DFT results

r2SCAN ΔSCF on r2SCAN+rVV10 geometries run on fluorinated anatase TiO2(101), with 5.2 terminal F and 5.2 bridging F per nm², surface Ti atom (bonded to 2 F and 4 O; 1.7 Å below the surface's top heavy atom; one of 6 alike) (remark: its lab check passed, but had no case like this; its calibration, in a metal, may not carry over; less sure, as electrons probably drifted into a level that the hole pulls down; functionals disagree widely; less sure for a transition metal in a compound) finished: titanium 2p3/2 ionisation energy referred to the vacuum level and calibrated against one measured line = 465.72 eV
r2SCAN ΔSCF run on TiN(001)/m-ZrO2(010)/TiN(001) stack with 5.5 extra O atoms per nm², Ti atom (bonded to 1 O at 1.93 Å and 5 N at 2.06 to 2.24 Å; in the electrode's outer plane) in a stack (remark: atoms' shifts narrowly missed their lab check; one small model of the interface) finished: Ti 2p3/2 CEBE (zero at E_F, scale calibrated to one measured line) = 455.93 eV, relative Ti 2p binding energy (mean line inside the electrode set to zero) = 0.89 eV
PBEsol ΔSCF on r2SCAN+rVV10 geometries run on pristine C54 TiSi2(001), surface Ti atom (bonded to 6 Si, and to 2 O of the adsorbate; 0.1 Å above the adsorbate-free surface's top heavy atom) beside intact adsorbed RuO4, coverage 0.64 per nm² (remark: its lab check passed, but had no case like this; the thin slab distorts; the surface is metastable, as it has a lower form; partly dissociated, with a bond stretched by over 18%; its calibration, in a metal, may not carry over; at best metastable, as a reacted form is lower; a bond of the surface opens) finished: titanium 2p3/2 electron binding energy below the Fermi level after calibration against a single experimental peak = 454.32 eV
PBEsol ΔSCF on r2SCAN+rVV10 geometries run on bare TiN(100), surface Ti atom (bonded to 5 N, and to S of the adsorbate; 0.1 Å below the adsorbate-free surface's top heavy atom) beside intact adsorbed H2S, coverage 0.86 per nm² (remark: its lab check passed, but had no case like this; its calibration, in a metal, may not carry over) finished: titanium 2p3/2 electron binding energy below the Fermi level after calibration against a single experimental peak = 454.80 eV
r2SCAN ΔSCF run on non-crystalline HfO2 confined between the (001) faces of two TiN electrodes, Ti atom (bonded to 1 O at 1.89 Å and 5 N at 2.05 to 2.16 Å; bonded to the added O; in the electrode's outer plane) at interstitial O (1.7 Å into the amorphous HfO2 from the electrode's outer plane) in a stack (remark: atoms' shifts narrowly missed their lab check; one small model of the interface; the stack has a lower, rebuilt form; includes a wider rearrangement of the stack; atoms move off their sites) finished: Ti 2p3/2 CEBE (zero at E_F, scale calibrated to one measured line) = 455.34 eV, Ti 2p core-level shift relative to the mean binding energy inside the defect-free electrode = 0.16 eV
PBEsol ΔSCF on r2SCAN geometries run on orthorhombic Hf0.5Zr0.5O2 between TiN(111) electrodes with 5.6 more O per nm², Ti atom (bonded to 3 N at 2.06 to 2.08 Å and 3 O at 2.12 to 2.33 Å; in the electrode's outer plane that the polarization points away from) in a stack (remark: atoms' shifts narrowly missed their lab check; one small model of the interface; the oxide has a head-to-head domain wall) finished: Ti 2p3/2 CEBE (zero at E_F, scale calibrated to one measured line) = 455.58 eV, relative Ti 2p binding energy (mean line inside the electrode set to zero) = -0.02 eV, initial-state Ti 2p binding-energy shift with respect to the average line position in the electrode interior = 0.19 eV, final-state contribution to the Ti 2p core-level shift relative to the mean line inside the electrode = -0.21 eV
HSE06 ΔSCF on r2SCAN+rVV10 geometries run on β-Si3N4(0001) (6.0 NH2/nm², 6.0 NH/nm²), Ti atom (bonded to 4 I, and to N of the surface) of intact adsorbed TiI4, coverage 0.67 per nm² (remark: its lab check passed, but had no case like this; its calibration, in a metal, may not carry over; a bond of the surface opens; less sure, as electrons probably drifted into a level that the hole pulls down; less sure for a transition metal in a compound) finished: Ti 2p3/2 core-electron binding energy (CEBE) from the adsorbate-free substrate's vacuum level on a scale anchored to one measured line = 460.13 eV
HSE06 ΔSCF on r2SCAN+rVV10 geometries run on gaseous bis(cyclopentadienyl)dimethyltitanium (TiCp2Me2), Ti atom (bonded to 12 C), isolated molecule (remark: its calibration, in a metal, may not carry over; less sure for a transition metal in a compound) finished: titanium 2p3/2 ionisation energy referred to the vacuum level and calibrated against one measured line = 460.70 eV
r2SCAN ΔSCF on r2SCAN+rVV10 geometries run on amorphous InGaZnO4 with a surface OH density of 6.9 nm⁻², Ti atom (in Cl3Ti; bonded to 3 Cl, and to 2 O of the surface) of the adsorbed product of the step O-H* + TiCl4 → O-TiCl3* + HCl, coverage 0.86 per nm² (remark: its lab check passed, but had no case like this; one small patch, and a learned potential made the glass; the surface is metastable, as it has a lower form; its calibration, in a metal, may not carry over; the product may have lower forms; less sure, as electrons probably drifted into a level that the hole pulls down; less sure for a transition metal in a compound) finished: Ti 2p3/2 core-electron binding energy (CEBE) from the adsorbate-free substrate's vacuum level on a scale anchored to one measured line = 462.71 eV
HSE06 ΔSCF on r2SCAN+rVV10 geometries run on hydroxyl-terminated α-Al2O3(0001) at a bridging OH coverage of 15.3 nm⁻², Ti atom (bonded to 4 I, and to 3 O of the surface) of intact adsorbed TiI4, coverage 0.73 per nm² (remark: its lab check passed, but had no case like this; its calibration, in a metal, may not carry over; less sure, as electrons probably drifted into a level that the hole pulls down; less sure for a transition metal in a compound) finished: Ti 2p3/2 core-electron binding energy (CEBE) from the adsorbate-free substrate's vacuum level on a scale anchored to one measured line = 461.27 eV
PBEsol ΔSCF on r2SCAN+rVV10 geometries run on pristine Mo(110), Ti atom (bonded to 4 Cl, and to 2 Mo of the surface) of intact adsorbed TiCl4, coverage 0.89 per nm² (remark: its lab check passed, but had no case like this; partly dissociated, with a bond stretched by over 18%; its calibration, in a metal, may not carry over; at best metastable, as a reacted form is lower; less sure for a transition metal in a compound) finished: titanium 2p3/2 electron binding energy below the Fermi level after calibration against a single experimental peak = 454.17 eV
PBEsol ΔSCF on r2SCAN+rVV10 geometries run on gaseous titanium tetrafluoride (TiF4), Ti atom (bonded to 4 F), isolated molecule (remark: its calibration, in a metal, may not carry over; less sure for a transition metal in a compound) finished: titanium 2p3/2 ionisation energy referred to the vacuum level and calibrated against one measured line = 466.94 eV